First-principles data

We ran HISS on $\mathrm{Ge_{i}}$ in zinc-blende SiGe (an ordered alloy, net spin 1 μB at charge +1 and 0 μB at charge 0, in a metastable form at charge +1) (remark: one charge is never the lowest (negative U); the same atoms are lower as another defect; this method missed its lab check) and found that its (+1/0) thermodynamic transition level above the valence band edge is 0.33 eV and its donor ionization energy (+1/0) is 1.02 eV.